DFT (r2SCAN) run on amorphous InGaZnO4 (cooled at 3 K/ps), In atom (neighbours O at 2.12, 2.13, 2.16, 2.18 and 2.23 Å; nearest metal Zn at 2.90 Å; 4.95 Å from the defect) at an O vacancy (charge +1; the missing O was bonded to 1 In, 1 Ga and 1 Zn; nearest metals Ga at 1.9 Å, In at 2.1 Å, Zn at 2.2 Å, Ga at 3.6 Å and Ga at 3.7 Å) (remark: a learned potential made the glass; this form is never the stable one in HSE06) finished: integrated s spin density within the atom's PAW sphere = 0.004 electrons, p-electron spin moment of the atom within its PAW sphere = 0.002 electrons, net spin of d character in the atom's projector augmented-wave sphere = 0.000 electrons
r2SCAN+rVV10 run on monoclinic (P21/c) Hf0.25Zr0.75O2 with uncompensated vacancies on 6.25% of the O sites, stress-free, one quasi-random Zr24Hf8O60 cell (remark: not checked against measurements) finished: mean static relative permittivity at constant strain = 19.9, one third of the trace of the optical dielectric tensor = 5.95, lowest principal clamped static permittivity ε^S = 16.2, intermediate principal static κ at fixed strain = 20.9, highest principal static relative permittivity at constant strain = 22.8
PBEsol on rescaled r2SCAN geometries run on additional F atom in a-Ti37Al27C36, in one cell, at the most stable site, with nearby atoms Al 1.82, Ti 2.12, Ti 2.16 Å away, without zero-point energy (remark: not checked against measurements; a cell of the glass isn't fully settled; a learned potential made the glass) finished: dissolution energy per atom from gaseous F2 at the most stable site = -3.96 eV
LAK on r2SCAN geometries run on a-GaZnO (Ga:Zn = 1:5), Zn atom (bonded to 3 O; to 4 O without the defect; 1.89 Å from the defect) at an O vacancy (charge +2; the missing O was bonded to 4 Zn; nearest metals Zn at 1.9 Å, Zn at 2.4 Å, Zn at 2.7 Å, Zn at 2.8 Å and Ga at 3.1 Å) (remark: such values missed their lab check; a learned potential made the glass; includes a lasting rearrangement of the glass) finished: ⁶⁷Zn NMR quadrupolar coupling parameter C_Q = 50.8 MHz
optB88-vdW//r2SCAN+rVV10 run on OH-terminated amorphous HfO2 (6.7 OH nm⁻²), tetrakis(tert-butoxo)hafnium adsorbed on a full inhibitor layer of bis(dimethylamino)dimethylsilane (bound by SiMe2(NMe2)2 + H* → SiC4H12N* + C2H7N; 1.7 per nm²), less one molecule per cell,, 1.19 nm² supercell (remark: not checked against measurements; crowded by its periodic images; one patch of a glass that a learned potential made) finished: adsorption energy of the intact molecule, negative when bound = -1.84 eV
DFT (r2SCAN) run on H at the Ir/SiO2 coincidence phase boundary, (111) plane of Ir against the O-terminated (0001) plane of α-quartz SiO2, areal solute density 1/0.83 nm⁻², commensurate 13:4 surface cells, θ = 13.9°, ε(SiO2) = -0.4%, -0.4% (remark: not checked against measurements; an idealized interface, with no sites tried inside the SiO2; the partner has distorted) finished: min E_seg vs. interstitial solute in bulk Ir (E_seg < 0: segregation favored) = -2.37 eV
DFT (r2SCAN) run on zirconia in P42/nmc, tetragonal, tetragonal structure, in shear on (010) along [100], other stresses relaxed finished: normal strain ε_n across the shear plane at γ = 1.4% = 0.0 %, normal strain ε_n across the shear plane at γ = 3.5% = 0.1 %, normal strain ε_n across the shear plane at γ = 7% = 0.4 %
PBEsol on rescaled r2SCAN geometries run on copper in Fm-3m, cubic, W-Cl pair (W on Cu's site and Cl on Cu's site), supercell of 108 sites, relaxed pair distance 4.92 Å, unrelaxed 5.05 Å, 1 shared host neighbour (remark: the same calculation in r2SCAN missed its lab check on indium's pairs in Cu and Ag) finished: E_b (positive if bound) = 0.081 eV